Calculated properties

r2SCAN, against HSE06's band edges predicts that interstitial zinc (Zn$_{i}$) in In$_{2}$Si$_{2}$O$_{7}$ (indium pyrosilicate) [C2/m] has a deepest defect level measured from the nearest band edge of 1.25 eV.
HSE06 predicts that CsB$_{3}$O$_{5}$ (caesium triborate) [P2$_{1}$2$_{1}$2$_{1}$] has a computed band gap E$_{g}$ of 6.96 eV. Measurements on it find an optical gap of 7.42 eV (absorption edge).
RPBE predicts that the L21 AgAuZn$_{2}$ (110) surface has a RPBE adsorption energy of OH of -0.08 eV, a RPBE ΔE$_{ads}$(*Cl) of -0.71 eV and a difference in adsorption energy (Cl minus OH) calculated with the RPBE functional of -0.633 eV.
r2SCAN predicts that strontium dissolved at low concentration in Hf$_{5}$ZrN$_{5}$ [C2/m] has an E$_{sol}$(Sr) of 2.17 eV, a ΔH$_{sol}$(Sr) at saturation of 2.17 eV and a relaxation volume of the Sr solute of 8.5 Å³.
r2SCAN gives the HfVSi (001) surface [P4/nmm] an O adsorption energy (r2SCAN) of -2.414 eV.
HSE06 predicts that YAg$_{3}$Te$_{3}$ [R$\bar{3}$] has a computed band gap E$_{g}$ of 1.77 eV.
PBEsol gives the La$_{4}$Pb$_{3}$ (411) surface [I$\bar{4}$3d] a surface energy per unit area of 0.97 J m-2.
r2SCAN gives PdPt2Bi2 [R-3m] a ΔH$_{f}$ of -0.23 eV/atom.
r2SCAN predicts that the TiWNi$_{6}$ (001) surface [Pmm2] (remark: on the first side of (001), next to Ni and Ti) has a kinetic barrier to dissociation of surface-bound H$_{2}$O with the r2SCAN meta-GGA of 0.42 eV and an energy of the H$_{2}$O dissociation transition state with the r2SCAN functional of -0.141 eV.
HSE06 gives chalcopyrite copper aluminum selenide a computed minimum direct band gap of 2.28 eV, a computed energy gap including spin-orbit interaction of 2.24 eV, a mass per unit volume of 4.70 g/cm³ and a decomposition energy ΔE$_{d}$ (compound minus competing phases) of -77 meV/atom. In experiments on CuAlSe2 (I-42d), the band gap is 2.65 eV (chalcopyrite, 110 K), the band gap is 2.7 eV (chalcopyrite, 298 K) and the density is 4.7 g/cm³ (chalcopyrite).
r2SCAN+rVV10 predicts that 1T-hafnium(IV) sulfide [P$\bar{3}$m1] has a static relative permittivity of 25.3. In the lab, it shows a static permittivity of 20.5 (CdI2 type, in the basal plane, 298 K, infrared reflectance).
r2SCAN gives a neutral vacant lanthanum site (Va$_{La}$) in LaPdIn [P$\bar{6}$2m] (La-rich) an E$_{form}$ of 3.29 eV.
r2SCAN gives HfMnB$_{3}$ [Cmcm] a mean atomic volume of 9.5 Å³/atom.
r2SCAN predicts that the (010) surface of AlSiCN [Pmc21] has a VBM depth below vacuum of 5.69 eV.
HSE06 predicts that Ag$_{2}$AlBSe$_{4}$ [I$\bar{4}$] has a computed minimum direct band gap of 2.41 eV, a computed energy gap including spin-orbit interaction of 2.34 eV, a mass per unit volume of 5.39 g/cm³ and a decomposition energy ΔE$_{d}$ (compound minus competing phases) of 32 meV/atom.
r2SCAN predicts that the Sr$_{4}$FeO$_{6}$ (12$\bar{3}$2) surface [R$\bar{3}$c] has a surface energy per unit area of 0.84 J m-2.
r2SCAN+rVV10 gives the NbV$_{3}$C$_{2}$ (001) surface [Imma] a surface energy per unit area of 3.32 J m-2.
r2SCAN+rVV10 predicts that Ti$_{3}$Sn$_{2}$O$_{10}$ [P4$_{2}$/mnm] has a net spin moment of 0.00 μB per atom.
r2SCAN gives the IrTaO$_{4}$ (100) surface [I4$_{1}$md] a VBM depth below vacuum of 5.79 eV.
r2SCAN+rVV10 gives Ca$_{3}$Rh$_{2}$Bi$_{3}$ [Cmcm] a minimum swap energy ΔE$_{swap}$ over pairs of unlike atoms of 1.80 eV.
r2SCAN+rVV10 gives the Zn$_{3}$Bi$_{4}$Sb$_{2}$ (21$\bar{1}$) surface [P$\bar{1}$] a surface energy per unit area of 0.41 J m-2.
r2SCAN predicts that Co$_{6}$Ga$_{5}$Ge [Cmmm] has a net spin moment of 0.00 μB per atom.
r2SCAN predicts that Cu$_{2}$MgSn$_{3}$S$_{8}$ [R$\bar{3}$m] (no spin) has a computed band gap E$_{g}$ of 0.75 eV. In experiments on Cu2MgSn3S8 (cubic, Fd-3m), the band gap is 1.65 eV (powder).
the study of a defect (r2SCAN, along one configuration coordinate) predicts that vanadium-site hafnium (Hf$_{V}$) in Ca$_{7}$V$_{3}$N$_{9}$ [P2$_{1}$/m] has a full width at half maximum of the defect emission at 300 K of 0.39 eV and a HR factor of the defect of 5.3.
HSE06 gives CoNbO4 [C2/m] a computed band gap E$_{g}$ of 3.36 eV.
r2SCAN gives Gd$_{4}$Ni$_{3}$Bi$_{8}$ [P$\bar{4}$2m] a mean atomic volume of 25.8 Å³/atom.
PBEsol predicts that Zr$_{8}$C$_{3}$N$_{4}$ [C2/m] has a mean atomic volume of 13.0 Å³/atom.
QSGW with the vertex gives ZnInSiAs$_{3}$ [Cm] an E$_{g}$ (QSGW with vertex corrections) of 0.94 eV and a minimum direct band gap from QSGW with vertex corrections of 0.94 eV.
r2SCAN predicts that the Sc$_{2}$V$_{3}$O$_{8}$ (110) surface [C2/m] has a surface energy per unit area of 1.28 J m-2.
r2SCAN predicts that a neutral vacant nitrogen site (Va$_{N}$) in Ti$_{6}$CN$_{2}$ [P4$_{2}$/mnm] (N-rich) has an E$_{form}$ of 4.89 eV.
DD-r2SCANH with spin-orbit coupling predicts that BaCuSiTe$_{3}$ [Pc] has a DD-r²SCANH direct–fundamental gap difference E$_{g}$,dir − E$_{g}$ of 0.11 eV.
RPBE predicts that the (121) surface of RuIr4 [I4/m] has a RPBE molecular adsorption energy of N$_{2}$ of -0.26 eV.